Calculated properties

r2SCAN gives an O atom (of a hydroxyl; neighbours Zn at 2.12 Å (which has 4 O), In at 2.25 Å (5 O), In at 2.40 Å (6 O); H at 0.970 Å; 0.97 Å from the defect) at interstitial H (charge +1; as a hydroxyl; nearest metals In at 2.8 Å, Zn at 2.9 Å, In at 3.0 Å, Zn at 3.0 Å and In at 3.1 Å) in low-density amorphous InGaZnO$_{4}$ (5.24 g/cm³) (remark: such values missed their lab check; a learned potential made the glass; includes a lasting rearrangement of the glass) a NQCC C_Q for ¹⁷O of -6.12 MHz and an electric field gradient asymmetry parameter of 0.07.

LAK on r2SCAN geometries predicts that an O atom (bonded to 4 In; to 3 In without the defect; 3.92 Å from the defect) at an O vacancy holding one H (charge +1; as H on metal; the missing O was bonded to 4 In; nearest metals In at 1.8 Å, In at 2.6 Å, In at 2.6 Å, In at 3.6 Å and In at 3.6 Å) in amorphous In$_{2}$O$_{3}$ (a-In$_{2}$O$_{3}$) (remark: such values missed their lab check; a learned potential made the glass; includes a lasting rearrangement of the glass) has a NQCC C_Q for ¹⁷O of 1.71 MHz.

r2SCAN predicts that an O atom (bonded to 2 In and 1 Zn at 1.92 to 2.11 Å) in amorphous oxide with a metal composition of In:Ga:Zn = 2:1:1 (pristine structure from quench run 4) (remark: such values missed their lab check; a learned potential made the glass) has a NQCC C_Q for ¹⁷O of 4.04 MHz and an electric field gradient asymmetry parameter of 0.80.

HSE06 on r2SCAN geometries predicts that an O atom (bonded to 1 In and 3 Zn; 3.44 Å from the defect) at an O vacancy (charge +2; the missing O was bonded to 4 In; nearest metals In at 2.1 Å, In at 2.2 Å, In at 2.4 Å, In at 2.8 Å and Zn at 3.0 Å) in amorphous In-Zn oxide (In:Zn = 1:2) (remark: such values missed their lab check; a learned potential made the glass; includes a lasting rearrangement of the glass) has a NQCC C_Q for ¹⁷O of 3.67 MHz.